Formula  Symmetry  System  Theory  Result
BaCO₃ (barium carbonate)  P6₃mc  -  DFT (r2SCAN)  calculated least direct gap 5.06 eV
ZrMnSiH  P4/nmm  no spin  DFT-PBE  formation energy -0.5 eV per atom